HSE06 run on Li4CuBr5 (space group R3m), point defect Cl_Br (site 3 of 5), 1 in 15 (remark: doubtful: it includes the strain energy of another functional's geometry) finished: substitution energy E_sub = -0.17 eV
HSE12s run on BaLa3, film, in (11-20) orientation,, about 11 Å thick finished: vacuum work function = 2.62 eV
r2SCAN run on Pt5PbSi (space group P4/mmm) finished: DOS near EF (about ±0.4 eV) = 0.208 states/eV per atom
mBEEF run on K2AuI5 (space group C2/m) finished: electron band mass = 0.19 m₀
evGW0@r²SCAN run on ordered GeS0.375Se0.625 (space group P1), point defect S_Se^0 (site 3 of 4), 32-atom cell finished: theoretical widest gap in the density of states around EF = 1.528 eV, theoretical E_LUMO − E_HOMO = 1.528 eV
PBEsol run on Au2Ag3 (001) (space group Immm), 21.5 Å film finished: vacuum work function = 4.24 eV
r2SCAN run on Mg2Pd2Ga3, film, in (001) orientation,, about 12 Å thick (on the ordered crystal's own axes), with Zn for the outermost Ga finished: vacuum work function = 4.00 eV
PET-OMat-S (machine-learned potential) run on Ta4CrMn (space group Amm2) finished: bulk modulus B = 208 GPa
r2SCAN run on ZrNi2Al5 (space group I4/mmm), point defect Ti_Zr, 1 in 5 finished: substitution energy E_sub = 0.51 eV
LDA run on La2NiGa6 (110) (space group Fm-3m), 9.4 Å film finished: vacuum work function = 4.07 eV
PBEsol run on SrAu2Ga2 (space group Cmme), point defect Al_Ga (5-fold site), 1 in 12 finished: DOS near EF (about ±0.4 eV) = 0.419 states/eV per atom
PBEsol run on ordered Ta0.25Nb0.75Mo (space group Pmmm), point defect v_Mo^0 (next to 6 Nb and 2 Ta), 32-atom cell finished: DOS near EF (about ±0.4 eV) = 0.779 states/eV per atom
PBEsol run on SrNiCuSi (space group R3m) finished: atomic volume = 18.5 A^3/atom
PBEsol run on cubic PdSe2, point defect Hf_Pd, 1 in 8 finished: DOS near EF (about ±0.4 eV) = 0.626 states/eV per atom
HSE06 run on Ba2IrO4 (space group I4/mmm), point defect Sn_Ir, 1 in 5 finished: substitution energy E_sub = -3.70 eV
AM05 run on Pd4AgO8 (space group C2/m), (110) surface, 15.6 Å film finished: DOS near EF (about ±0.2 eV) = 0.490 states/eV per atom